We ran TM on antimony arsenide (SbAs) (Pmma) (Pmma ordering, 67% unlike pairs) (remark: doubtful: it includes the strain energy of another functional's geometry) and found that its relative energy vs. Imm2 ordering is 52.12 meV/atom. We ran DFT-r2SCAN on KNaCu2S2 (Cm) (Cm order with 64% unlike pairs) and found that its relative energy vs. Imm2 ordering is 0.005 meV/atom. We ran SCAN on AsIn2PS6 (Pmmm) (remark: doubtful: it includes the strain energy of another functional's geometry) and found that its relative energy vs. Imm2 ordering is 0.570 meV/atom.